DFT results

Within RPBE, diffusion of the pair of substitutional In and a vacancy on Al sites along the Σ5 (210)[001] symmetric tilt grain boundary in L12 Al3Sc (remark: not checked against measurements) is found to have a segregation energy from the same defect in bulk Al3Sc (negative if bound) of -1.17 eV.